## Ca3YTe4 [Cmmm]
r2SCAN+rVV10 results
shear modulus: 30 GPa
tensile modulus: 74 GPa

## La2NiIr2 [Immm]
DFT-r2SCAN results
average volume per atom: 21.0 Å³ per atom

## Sc2Mg2Co [I4/mmm]
DFT-r2SCAN results
shear modulus: 43 GPa
tensile modulus: 103 GPa

## Mg3In2Se6 [R-3m]
r2SCAN+rVV10 results
density: 4.77 g/cm^3
energy above the lowest-energy combination of other phases: 14 meV atom⁻¹
atomisation energy per atom: 3.56 eV per atom

## Ba4HgSn11O16 [Pm]
r2SCANh results
calculated band gap including spin-orbit coupling: 1.77 eV
density: 6.07 g/cm^3
energy above the lowest-energy combination of other phases: 137 meV atom⁻¹

## Co2VSi [Fm-3m], (331) surface
DFT-r2SCAN results
specific surface energy: 2.63 J/m^2

## CeAsS [Pnma]
DFT-r2SCAN results
bulk modulus B0: 70 GPa

## Hf5Ga2C3 [R-3m]
DFT-r2SCAN results
density: 11.45 g/cm^3
energy above the lowest-energy combination of other phases: 9 meV atom⁻¹
atomisation energy per atom: 6.94 eV per atom
N(EF): 0.23 per eV per atom

## Sc3GeC [Pm-3m]
DFT-r2SCAN results
bulk modulus B0: 112 GPa

## Y5SiTe5 [C2/m]
r2SCAN+rVV10 results
ΔE for the lowest-energy site swap of two unlike atoms: 0.90 eV

## Zr3N4 [Pnma]
DFT-HSE06 results
p-type Fermi surface complexity factor calculated with the HSE06 hybrid functional: 1.0
smallest eigenvalue of the HSE06 hole effective mass tensor: 0.55 mₑ
largest eigenvalue of the HSE06 hole effective mass tensor: 1.88 mₑ
min[E_VB1(k) − E_VB2(k)] for the top two valence bands near the VBM (HSE06): 0.19 eV
assured hole Fermi surface complexity factor (HSE06): 1.0
assured hole density-of-states effective mass (HSE06): 0.82 mₑ

## Mg2Si2As3P [C2]
DD-r2SCANH with spin-orbit coupling results
calculated energy gap: 2.01 eV